Relaxed structures from a DFT study of these cases:
- P on Si's site with added H near the interface of SiO2 on Si(001)
- P on Si's site near the interface of SiO2 on Si(001)

They can include metastable forms and reference structures, such as a clean host or a free molecule. Learned potentials proposed many of the starting structures, and made any amorphous part.

A periodic cell (H7O86PSi165, charge +1, net moment 1 μB), relaxed in r2SCAN:
259
Lattice="12.1738 0 0 0 12.1738 0 -0.3008 0.1299 29.8115" pbc="T T T"
O 0.973 8.338 0.006
O 5.973 6.083 0.103
Si 9.36 11.252 0.102
O 3.818 1.391 0.217
Si 2.469 8.961 0.4
Si 2.265 0.931 0.533
O 10.415 10.092 0.486
Si 4.486 5.561 0.632
Si 11.733 7.688 0.627
Si 7.114 10.571 0.626
Si 5.297 1.928 0.693
Si 11.912 3.92 0.727
Si 7.463 6.629 0.664
Si 9.564 3.291 0.887
O 9.877 0.309 1.003
Si 2.325 10.992 1.686
Si 3.527 7.352 1.822
Si 6.115 0.086 1.925
Si 1.12 2.443 1.942
Si 7.207 8.598 1.934
Si 10.91 9.44 1.928
Si 8.414 4.976 2.026
Si 12.107 5.879 1.98
Si 4.829 3.744 2.063
Si 9.664 1.397 2.208
Si 5.332 8.015 3.245
Si 0.519 10.425 3.172
Si 4.172 11.569 3.152
Si 2.926 3.146 3.304
Si 1.77 6.658 3.251
Si 9.041 9.102 3.336
Si 7.81 0.692 3.429
Si 11.585 1.783 3.435
Si 6.648 4.291 3.406
Si 10.245 5.569 3.374
Si 3.539 1.236 4.572
Si 6.002 6.181 4.648
Si 1.124 8.556 4.552
Si 4.754 9.812 4.631
Si 10.865 3.68 4.664
Si 2.384 4.93 4.7
Si 8.444 10.972 4.676
Si -0.045 12.127 4.733
Si 7.206 2.485 4.78
Si 9.655 7.35 4.76
Si 1.772 0.628 6.033
Si 5.338 1.835 6.017
Si 0.51 4.345 5.979
Si 4.205 5.54 6.04
Si 11.513 7.984 6.03
Si 2.929 9.174 5.974
Si 6.598 10.37 6.014
Si 9.065 3.078 6.069
Si 7.814 6.74 6.07
Si 10.267 11.569 6.056
Si 9.639 1.238 7.403
Si 4.798 3.681 7.37
Si 8.431 4.891 7.422
Si -0.062 6.132 7.381
Si 3.569 7.368 7.378
Si 7.204 8.559 7.414
Si 10.875 9.767 7.425
Si 2.354 10.985 7.392
Si 5.978 12.193 7.379
Si 1.1 2.603 7.474
H 0.689 3.882 8.41
Si 7.812 0.618 8.741
Si 1.758 6.73 8.744
Si 11.453 1.835 8.779
Si 3.025 3.072 8.77
Si 6.603 4.274 8.766
Si 10.281 5.503 8.757
Si 5.389 7.937 8.773
Si 9.047 9.127 8.772
Si 0.526 10.403 8.76
Si 4.176 11.565 8.756
Si 3.591 1.231 10.11
Si 7.243 2.454 10.106
P 10.882 3.679 10.123
Si 2.379 4.895 10.103
Si 5.972 6.088 10.14
Si 1.122 8.552 10.096
Si 4.786 9.759 10.126
Si 8.436 10.979 10.111
Si -0.076 0.045 10.155
Si 9.638 7.286 10.157
Si 1.761 0.658 11.494
Si 5.413 1.847 11.47
Si 9.065 3.101 11.48
Si 0.561 4.269 11.465
Si 4.156 5.497 11.544
Si 7.8 6.678 11.516
Si 11.48 7.929 11.464
Si 2.947 9.135 11.451
Si 6.609 10.392 11.473
Si 10.252 11.61 11.474
Si 9.697 1.29 12.832
Si -0.052 6.098 12.809
Si 7.185 8.548 12.803
Si 10.83 9.758 12.79
Si 2.335 10.955 12.782
Si 6.002 12.219 12.844
Si 1.174 2.47 12.897
Si 4.808 3.639 12.862
Si 8.45 4.877 12.928
Si 3.531 7.351 12.87
Si 8.986 9.194 14.138
Si 0.501 10.32 14.104
Si 4.143 11.55 14.145
Si 7.832 0.757 14.17
Si 11.497 1.901 14.235
Si 10.354 5.51 14.206
Si 5.373 7.978 14.184
Si 3.046 3.014 14.292
Si 6.581 4.219 14.29
Si 1.735 6.681 14.252
Si 8.373 11.072 15.446
Si -0.1 12.149 15.435
Si 5.981 6.162 15.503
Si 9.719 7.401 15.455
Si 3.586 1.098 15.637
Si 2.506 4.886 15.615
Si 1.047 8.534 15.564
Si 4.777 9.783 15.567
Si 10.923 3.712 15.656
Si 7.153 2.391 15.765
Si 7.944 6.59 16.673
Si 10.28 11.439 16.741
Si 1.774 0.101 16.825
Si 2.829 9.344 16.828
Si 6.443 10.934 16.791
Si 8.89 3.551 16.911
Si 0.686 4.323 16.945
Si 11.253 8.459 16.906
Si 5.536 1.054 17.012
Si 4.31 5.567 17.03
O 8.288 5.061 17.145
O 10.735 9.956 17.265
O 2.312 10.811 17.325
O 0.411 5.786 17.606
H 4.797 4.335 17.721
H 10.034 0.152 17.908
O 7.85 7.627 17.926
O 1.267 0.763 18.22
O 1.036 3.346 18.203
O 3.06 8.411 18.167
O 6.9 10.165 18.179
O 9.238 3.099 18.444
O 11.352 7.843 18.411
Si 4.144 7.299 18.669
Si 7.03 8.682 18.83
Si 11.72 6.341 18.856
O 10.382 5.461 18.982
O 5.533 8.088 18.957
Si 1.586 2.094 19.066
Si 4.609 1.355 19.218
O 3.198 2.199 19.241
Si 9.679 4.15 19.613
O 4.33 12.025 19.802
O 3.719 6.717 20.143
O 5.626 2.147 20.197
O 0.431 6.322 20.184
O 7.828 8.82 20.221
O 8.407 4.649 20.443
O 0.795 1.981 20.47
O 10.777 3.423 20.509
H 2.139 11.007 20.584
O 6.072 5.727 20.799
O 10.594 0.878 21.141
O 8.006 1.483 21.07
H 2.418 7.963 21.109
O 8.714 11.155 21.123
Si 3.467 11.393 21.054
Si 11.542 2.2 21.203
Si 4.709 6.359 21.404
Si 6.559 2.038 21.518
Si 7.272 4.934 21.534
Si 8.125 9.708 21.544
Si 9.11 0.449 21.649
Si 0.548 6.935 21.674
O 4.219 10.104 21.677
O 1.729 8.029 21.778
O 6.733 3.526 22.129
O 11.328 7.645 22.056
O 3.353 0.36 22.199
O 5.069 7.708 22.204
O 4.005 5.247 22.335
O 6.729 9.83 22.337
O 9.209 9.042 22.517
O 5.869 1.077 22.634
O 0.784 5.665 22.647
Si 5.24 9.267 22.597
O 11.778 2.651 22.737
O 7.779 5.853 22.768
Si 4.342 1.14 23.207
O 3.906 2.689 23.169
O 9.97 4.577 23.203
Si 10.402 8.24 23.224
O 9.02 0.543 23.264
Si 3.878 4.233 23.592
Si 10.997 3.516 23.863
Si 8.958 5.659 23.862
O 9.745 7.044 24.108
Si 1.077 5.303 24.186
O 11.298 9.152 24.224
O 4.975 9.434 24.195
O 2.457 4.495 24.302
O 11.29 0.24 24.459
Si 9.841 0.939 24.589
O 4.248 0.454 24.678
O -0.095 4.327 24.75
O 5.046 4.511 24.687
O 10.088 2.527 24.757
O 1.143 6.669 25.031
O 1.695 12.001 24.957
O 4.801 7.053 25.133
O 8.387 5.119 25.265
Si 5.43 8.507 25.45
O 7.058 8.491 25.597
Si 0.218 12.163 25.602
Si 11.18 9.384 25.833
Si 3.086 12.282 25.753
O 9.053 0.446 25.889
Si 4.944 5.622 25.862
O 9.585 9.433 26.088
O -0.245 10.757 26.301
Si 1.115 7.381 26.478
O 2.257 8.528 26.507
O 0.311 1.324 26.561
O 11.86 8.14 26.639
Si 8.07 9.266 26.607
O 2.91 1.402 26.725
Si 7.748 5.076 26.739
O 3.31 11.013 26.726
O 3.675 5.257 26.774
O 6.279 5.747 26.755
O 7.446 10.75 26.811
O 4.818 8.977 26.88
O 7.459 3.552 27.177
Si 3.323 9.487 27.25
Si 8.271 12.092 27.174
Si 1.556 1.933 27.447
O 1.745 3.554 27.618
O 1.379 6.214 27.595
O 7.267 1.031 27.762
Si 2.471 5.012 27.81
O 8.731 5.872 27.762
O 8.17 8.475 28.014
Si 7.285 2.516 28.394
O 9.32 11.721 28.351
Si 8.739 7.157 28.78
O 3.022 9.399 28.845
O 1.273 1.215 28.879
H -0.159 4.289 29.131
O 5.895 2.617 29.24
H 6.018 10.48 29.201
O 8.561 2.8 29.344
O 3.151 5.16 29.28
O 10.267 7.429 29.324

A periodic cell (H7O86PSi165, charge +1, net moment 1 μB), relaxed in r2SCAN:
259
Lattice="12.1738 0 0 0 12.1738 0 -0.3008 0.1299 29.8115" pbc="T T T"
O 5.959 6.06 0.093
Si 9.35 11.244 0.099
O 3.797 1.376 0.208
Si 2.453 8.946 0.389
Si 2.245 0.917 0.527
O 10.406 10.08 0.468
Si 4.47 5.544 0.625
Si 11.721 7.672 0.616
Si 7.103 10.558 0.613
Si 5.277 1.913 0.682
Si 11.895 3.902 0.718
Si 7.448 6.61 0.653
Si 9.547 3.276 0.879
O 9.87 0.29 1.013
Si 2.308 10.974 1.673
Si 3.503 7.335 1.808
Si 6.096 0.07 1.909
Si 1.101 2.428 1.938
Si 7.187 8.579 1.914
Si 10.896 9.424 1.911
Si 8.4 4.96 2.02
Si 12.091 5.862 1.969
Si 4.805 3.728 2.055
Si 9.647 1.388 2.207
Si 4.155 11.557 3.14
Si 1.751 6.636 3.246
Si 5.304 8.008 3.219
Si 0.502 10.406 3.159
Si 2.904 3.135 3.303
Si 9.024 9.079 3.311
Si 7.786 0.679 3.416
Si 11.568 1.775 3.437
Si 6.625 4.28 3.391
Si 10.234 5.551 3.369
Si 1.109 8.535 4.542
Si 3.522 1.22 4.559
Si 5.961 6.177 4.614
Si 4.734 9.796 4.618
Si 8.417 10.944 4.643
Si 10.859 3.673 4.674
Si 2.352 4.915 4.707
Si 9.637 7.336 4.748
Si 12.11 12.103 4.713
Si 7.176 2.473 4.763
Si 1.753 0.609 6.023
Si 5.313 1.829 6.013
Si 9.039 3.062 6.044
Si 0.504 4.302 6.024
Si 4.182 5.529 6.028
Si 7.764 6.745 6.021
Si 11.503 7.955 6.026
Si 2.914 9.153 5.968
Si 6.579 10.358 5.998
Si 10.24 11.522 6.013
Si 9.609 1.19 7.34
Si 1.121 2.478 7.372
Si 4.748 3.673 7.368
Si 8.357 4.894 7.352
Si -0.073 6.109 7.397
Si 3.555 7.352 7.374
Si 7.193 8.552 7.401
Si 10.87 9.75 7.417
Si 2.345 10.966 7.378
Si 5.961 12.181 7.363
Si 7.798 0.605 8.72
Si 11.43 1.806 8.672
Si 2.942 3.078 8.749
Si 6.568 4.269 8.749
Si 10.185 5.531 8.673
Si 4.159 11.566 8.746
Si 1.745 6.739 8.759
Si 5.381 7.937 8.765
Si 9.043 9.118 8.766
Si 0.517 10.416 8.755
P 10.514 3.575 9.82
Si -0.09 0.078 10.142
Si 3.548 1.24 10.09
Si 7.169 2.428 10.083
Si 2.457 4.935 10.111
Si 6.014 6.104 10.132
Si 1.132 8.573 10.099
Si 4.787 9.765 10.118
Si 8.432 10.975 10.098
Si 9.655 7.285 10.156
H 11.787 3.934 10.794
Si 8.974 3.066 11.444
Si 1.751 0.671 11.496
Si 5.363 1.836 11.457
Si 4.226 5.518 11.546
Si 7.829 6.689 11.515
Si 11.507 7.923 11.464
Si 2.96 9.144 11.455
Si 6.611 10.393 11.466
Si 10.253 11.61 11.458
Si 0.902 4.375 11.727
Si 9.721 1.301 12.809
Si 7.202 8.557 12.801
Si 10.848 9.761 12.777
Si 2.348 10.968 12.783
Si 6.007 12.226 12.833
Si 4.834 3.642 12.865
Si 8.484 4.879 12.908
Si 0.019 6.164 12.891
Si 3.554 7.364 12.877
Si 1.279 2.455 12.987
Si 7.849 0.768 14.15
Si 9.008 9.2 14.128
Si 0.517 10.328 14.101
Si 11.525 1.917 14.228
Si 10.389 5.507 14.205
Si 5.397 7.989 14.188
Si 4.16 11.561 14.153
Si 6.617 4.222 14.284
Si 1.788 6.737 14.323
Si 3.126 3.011 14.362
Si 9.742 7.406 15.446
Si 8.397 11.084 15.427
Si -0.074 12.158 15.429
Si 6.007 6.166 15.498
Si 2.545 4.902 15.647
Si 1.077 8.583 15.607
Si 4.799 9.794 15.576
Si 3.644 1.099 15.676
Si 10.957 3.716 15.663
Si 7.183 2.392 15.763
Si 7.97 6.589 16.668
Si 10.298 11.455 16.73
Si 1.801 0.126 16.831
Si 6.482 10.934 16.792
Si 8.921 3.551 16.907
Si 11.263 8.475 16.911
Si 2.859 9.385 16.862
Si 5.587 1.047 17.037
Si 0.714 4.341 16.963
Si 4.35 5.583 17.049
O 8.318 5.06 17.134
O 10.73 9.969 17.264
O 2.36 10.855 17.368
O 0.413 5.808 17.601
H 4.844 4.359 17.747
H 10.046 0.174 17.892
O 7.87 7.613 17.93
O 1.248 0.803 18.201
O 1.063 3.387 18.239
O 3.091 8.436 18.189
O 6.949 10.157 18.171
O 9.261 3.1 18.442
O 11.345 7.855 18.416
Si 4.173 7.319 18.681
Si 7.065 8.679 18.833
Si 11.724 6.356 18.857
O 10.393 5.466 18.989
O 5.562 8.102 18.975
Si 1.597 2.109 19.074
Si 4.63 1.351 19.231
O 3.212 2.183 19.24
Si 9.693 4.151 19.615
O 4.359 12.02 19.812
O 3.736 6.725 20.146
O 5.627 2.156 20.22
O 0.442 6.34 20.181
O 7.865 8.812 20.222
O 8.414 4.642 20.438
O 0.808 1.983 20.479
O 10.79 3.427 20.515
H 2.151 11.022 20.573
O 6.077 5.713 20.798
O 10.602 0.88 21.139
O 8.009 1.474 21.067
H 2.417 7.976 21.121
O 8.734 11.149 21.125
Si 3.481 11.388 21.054
Si 11.552 2.2 21.208
Si 4.719 6.353 21.406
Si 6.57 2.037 21.532
Si 7.285 4.93 21.534
Si 8.137 9.706 21.547
Si 9.119 0.447 21.647
Si 0.548 6.938 21.678
O 4.212 10.084 21.671
O 1.736 8.023 21.8
O 6.757 3.523 22.142
O 11.326 7.651 22.053
O 3.37 0.348 22.205
O 5.088 7.697 22.209
O 4.006 5.241 22.329
O 6.728 9.835 22.315
O 9.203 9.04 22.539
O 0.768 5.66 22.645
Si 5.246 9.26 22.591
O 5.881 1.079 22.651
O 11.784 2.645 22.744
O 7.792 5.859 22.759
Si 4.35 1.136 23.215
O 3.906 2.683 23.167
O 9.969 4.566 23.206
Si 10.404 8.235 23.231
O 9.022 0.544 23.261
Si 3.875 4.228 23.587
Si 10.998 3.509 23.868
Si 8.962 5.653 23.861
O 9.757 7.033 24.113
Si 1.071 5.299 24.183
O 11.302 9.148 24.229
O 4.984 9.433 24.188
O 2.452 4.492 24.292
O 11.286 0.227 24.457
Si 9.84 0.932 24.59
O 4.248 0.453 24.687
O 5.041 4.508 24.683
O 10.092 2.518 24.763
O -0.096 4.324 24.754
O 1.139 6.666 25.026
O 1.694 11.994 24.956
O 4.796 7.051 25.128
O 8.376 5.112 25.258
Si 5.431 8.503 25.444
O 7.058 8.482 25.592
Si 0.215 12.155 25.599
Si 11.18 9.379 25.837
Si 3.083 12.277 25.756
O 9.046 0.438 25.885
Si 4.937 5.619 25.857
O 9.584 9.427 26.09
O -0.246 10.752 26.305
Si 1.112 7.376 26.474
O 2.257 8.521 26.498
O 0.303 1.319 26.552
O 11.859 8.135 26.642
Si 8.067 9.257 26.605
O 2.901 1.394 26.73
Si 7.737 5.067 26.732
O 3.306 11.006 26.727
O 3.666 5.253 26.766
O 6.27 5.743 26.751
O 7.442 10.74 26.808
O 4.817 8.973 26.873
O 7.443 3.544 27.171
Si 3.321 9.479 27.245
Si 8.26 12.087 27.169
Si 1.544 1.928 27.444
O 1.733 3.548 27.606
O 1.372 6.208 27.59
O 7.247 1.023 27.748
Si 2.461 5.004 27.801
O 8.723 5.859 27.753
O 8.162 8.463 28.011
Si 7.265 2.505 28.386
O 9.308 11.728 28.351
Si 8.728 7.142 28.773
O 3.016 9.382 28.838
O 1.251 1.212 28.875
H -0.175 4.27 29.122
O 5.874 2.605 29.23
H 6.013 10.469 29.184
O 8.54 2.782 29.339
O 3.139 5.143 29.271
O 10.255 7.411 29.314
O 0.657 8.454 29.802

A periodic cell (H7O86PSi165, charge +2), relaxed in r2SCAN:
259
Lattice="12.1738 0 0 0 12.1738 0 -0.3008 0.1299 29.8115" pbc="T T T"
O 0.961 8.341 0.012
O 5.967 6.085 0.11
Si 9.363 11.264 0.098
O 3.806 1.405 0.231
Si 2.46 8.96 0.385
Si 2.253 0.946 0.526
O 10.404 10.088 0.482
Si 4.478 5.566 0.621
Si 11.72 7.689 0.622
Si 7.112 10.588 0.616
Si 5.289 1.941 0.686
Si 11.898 3.93 0.72
Si 7.46 6.636 0.659
Si 9.548 3.296 0.885
O 9.893 0.307 1.015
Si 2.317 10.997 1.692
Si 3.513 7.356 1.83
Si 6.106 0.093 1.927
Si 1.103 2.458 1.95
Si 7.198 8.611 1.927
Si 10.895 9.446 1.928
Si 8.407 4.981 2.031
Si 12.097 5.882 1.994
Si 4.816 3.755 2.076
Si 9.658 1.402 2.209
Si 4.163 11.58 3.147
Si 5.322 8.027 3.234
Si 0.508 10.427 3.166
Si 2.911 3.155 3.308
Si 1.76 6.659 3.257
Si 9.03 9.108 3.335
Si 7.8 0.699 3.426
Si 11.571 1.8 3.446
Si 6.638 4.302 3.407
Si 10.237 5.57 3.385
Si 3.531 1.241 4.58
Si 5.98 6.197 4.643
Si 1.116 8.564 4.562
Si 4.745 9.823 4.632
Si 10.866 3.694 4.696
Si 2.356 4.933 4.726
Si 8.434 10.981 4.681
Si 12.116 12.13 4.73
Si 7.2 2.49 4.784
Si 9.643 7.358 4.766
Si 1.757 0.634 6.038
Si 5.33 1.846 6.017
Si 0.51 4.323 6.043
Si 4.192 5.543 6.036
Si 11.507 7.981 6.036
Si 2.923 9.185 5.975
Si 6.584 10.382 6.015
Si 9.055 3.083 6.073
Si 7.789 6.752 6.059
Si 10.255 11.577 6.055
Si 5.967 0.034 7.387
Si 9.652 1.252 7.414
Si 1.125 2.502 7.404
Si 4.769 3.687 7.374
Si 8.396 4.905 7.404
Si 12.096 6.138 7.413
Si 3.566 7.381 7.375
Si 7.197 8.574 7.417
Si 10.873 9.777 7.431
Si 2.346 10.992 7.398
Si 7.811 0.633 8.735
Si 2.962 3.116 8.746
Si 10.222 5.543 8.744
Si 1.744 6.785 8.745
Si 11.464 1.904 8.778
Si 6.58 4.281 8.757
Si 5.378 7.955 8.773
Si 9.038 9.152 8.774
Si 0.514 10.442 8.768
Si 4.156 11.598 8.764
Si 3.542 1.278 10.115
Si 7.206 2.455 10.097
P 10.77 3.727 10.077
Si 2.417 4.98 10.083
Si 5.983 6.105 10.132
Si 1.116 8.595 10.107
Si 4.778 9.785 10.128
Si 8.431 10.999 10.111
Si -0.082 0.098 10.164
Si 9.631 7.32 10.158
H 0.942 2.788 10.34
Si 0.615 4.013 11.294
Si 1.753 0.657 11.53
Si 5.386 1.845 11.46
Si 9.022 3.097 11.461
Si 4.176 5.511 11.545
Si 7.803 6.686 11.513
Si 11.494 7.89 11.468
Si 2.951 9.134 11.458
Si 6.608 10.4 11.47
Si 10.258 11.609 11.47
Si -0.012 6.006 12.739
Si 9.704 1.297 12.82
Si 7.185 8.553 12.795
Si 10.848 9.75 12.781
Si 2.349 10.951 12.791
Si 6 12.224 12.838
Si 4.8 3.634 12.861
Si 8.441 4.871 12.912
Si 3.541 7.352 12.873
Si 1.206 2.441 12.99
Si 8.994 9.185 14.123
Si 0.513 10.303 14.104
Si 7.84 0.755 14.157
Si 10.371 5.459 14.165
Si 1.731 6.641 14.227
Si 5.38 7.986 14.186
Si 4.158 11.546 14.152
Si 11.497 1.879 14.258
Si 3.076 2.999 14.342
Si 6.582 4.216 14.286
Si 9.748 7.372 15.402
Si 8.383 11.067 15.434
Si -0.096 12.126 15.444
Si 5.985 6.158 15.488
Si 1.06 8.504 15.545
Si 2.528 4.886 15.622
Si 4.791 9.783 15.576
Si 3.612 1.079 15.663
Si 10.932 3.701 15.656
Si 7.154 2.382 15.756
Si 7.961 6.58 16.655
Si 10.283 11.415 16.741
Si 1.784 0.081 16.833
Si 2.84 9.323 16.821
Si 6.463 10.928 16.797
Si 8.894 3.545 16.91
Si 11.254 8.43 16.889
Si 5.56 1.04 17.032
Si 0.701 4.312 16.95
Si 4.332 5.562 17.038
O 8.29 5.056 17.132
O 10.726 9.921 17.241
O 2.301 10.781 17.318
O 0.427 5.771 17.61
H 4.824 4.32 17.706
H 10.035 0.115 17.917
O 7.887 7.639 17.886
O 1.276 0.74 18.226
O 1.043 3.321 18.194
O 3.084 8.395 18.158
O 6.93 10.16 18.178
O 9.231 3.09 18.44
O 11.349 7.82 18.393
Si 4.171 7.292 18.671
Si 7.064 8.674 18.819
Si 11.724 6.324 18.855
O 5.57 8.069 18.938
O 10.386 5.44 18.966
Si 1.594 2.076 19.069
Si 4.618 1.346 19.233
O 3.207 2.188 19.235
Si 9.683 4.136 19.613
O 4.335 12.015 19.805
O 3.738 6.717 20.142
O 5.627 2.144 20.213
O 0.427 6.315 20.186
O 7.861 8.798 20.21
O 8.416 4.643 20.443
O 0.804 1.969 20.471
O 10.786 3.407 20.497
H 2.14 11.01 20.589
O 6.079 5.713 20.8
O 10.601 0.866 21.14
O 8.011 1.472 21.067
H 2.423 7.955 21.109
O 8.724 11.143 21.11
Si 3.471 11.383 21.059
Si 11.549 2.187 21.203
Si 4.719 6.348 21.407
Si 6.57 2.031 21.528
Si 7.283 4.927 21.538
Si 8.138 9.697 21.535
Si 9.116 0.436 21.644
Si 0.55 6.928 21.676
O 4.217 10.086 21.669
O 1.732 8.021 21.775
O 6.751 3.519 22.137
O 11.331 7.64 22.06
O 3.368 0.348 22.206
O 5.08 7.695 22.209
O 4.007 5.237 22.332
O 6.733 9.82 22.31
O 9.213 9.039 22.521
O 5.881 1.073 22.648
O 0.786 5.656 22.646
Si 5.247 9.258 22.588
O 11.782 2.645 22.734
O 7.788 5.854 22.766
Si 4.352 1.134 23.215
O 3.91 2.682 23.174
O 9.979 4.579 23.2
Si 10.407 8.238 23.228
O 9.02 0.527 23.259
Si 3.88 4.227 23.592
Si 11 3.511 23.858
Si 8.967 5.659 23.86
O 9.751 7.044 24.115
Si 1.078 5.295 24.185
O 11.302 9.153 24.227
O 4.988 9.435 24.187
O 2.462 4.494 24.306
O 11.286 0.236 24.461
Si 9.836 0.936 24.583
O 4.253 0.453 24.688
O 10.083 2.523 24.747
O -0.091 4.316 24.75
O 5.048 4.511 24.686
O 1.138 6.662 25.031
O 1.695 12.007 24.958
O 4.802 7.056 25.134
O 8.393 5.116 25.263
Si 5.434 8.51 25.444
O 7.061 8.492 25.599
Si 0.216 12.164 25.599
Si 3.085 0.112 25.756
Si 11.183 9.387 25.833
O 9.043 0.453 25.886
Si 4.947 5.623 25.858
O 9.588 9.439 26.093
O -0.24 10.759 26.305
Si 1.113 7.382 26.472
O 2.257 8.528 26.499
O 0.306 1.327 26.559
O 11.86 8.143 26.643
Si 8.072 9.269 26.605
O 2.907 1.406 26.73
Si 7.748 5.074 26.731
O 3.301 11.019 26.734
O 3.68 5.26 26.778
O 6.281 5.747 26.754
O 7.447 10.75 26.821
O 4.817 8.985 26.873
O 7.458 3.549 27.173
Si 3.321 9.489 27.239
Si 8.268 12.097 27.172
Si 1.549 1.941 27.438
O 1.739 3.561 27.616
O 1.38 6.222 27.597
O 7.258 1.028 27.769
Si 2.468 5.017 27.801
O 8.729 5.865 27.763
O 8.171 8.476 28.015
Si 7.276 2.517 28.387
O 9.322 11.739 28.352
Si 8.733 7.154 28.771
O 3.017 9.392 28.839
O 1.263 1.231 28.878
H -0.16 4.3 29.129
O 5.884 2.625 29.236
H 6.012 10.495 29.194
O 8.544 2.799 29.35
O 3.144 5.163 29.28
O 10.26 7.421 29.327
